Compound, Case, Method, Remark, "E − E_bulk(rutile, P42/mnm) [meV per cation]", Total energy of the uncleaved crystal relative to that of bulk rutile (space group P42/mnm) [meV per cation]
a free-standing (001) film of 5 cation layers cut from brookite (Pbca) TiO2, "indexed on a 9.2 × 5.4 × 5.1 Å cell, bare", PBEsol on r2SCAN+rVV10 geometries, not checked against measurements; these methods wrongly put other TiO2 phases below rutile, 280.2, -41.9